crystal; space group; case; method; result
CdHgAsBr; R3m; -; PBEsol; "cell length a 4.462 angstrom; cell parameter along the c axis 21.46 angstrom; theoretical density 6.299 g/cc; average nearest-neighbour interatomic distance 2.634 angstrom; shortest Cd nearest-neighbour distance 2.590 angstrom; longest Cd bond length in the first coordination shell 2.590 angstrom"
LiAg₇; Fm3̄m; cell parameters taken from LiPt₇; GFN1-xTB (tight binding); "Voigt–Reuss–Hill shear modulus 52.83 GPa; Hill-averaged Young's modulus 146.9 GPa; elastic modulus C11 265.0 GPa; elastic modulus C12 203.2 GPa; elastic modulus C44 75.63 GPa; Poisson's ratio (Voigt–Reuss–Hill average) 0.391"